We ran PET-OMat-S (machine-learned potential) on a two-dimensional (2D) nanosheet of In$_{4}$Br$_{3}$Cl (remark: doubtful: the cell and its end members may not have kept one structure) and found that its energy of mixing from InCl and InBr as such sheets is 3.939 meV/atom.
When a sheet of In2BrCl is calculated with WC (remark: doubtful: it includes the strain energy of another functional's geometry), the energy of mixing from InCl and InBr as such sheets is 7.865 meV/atom.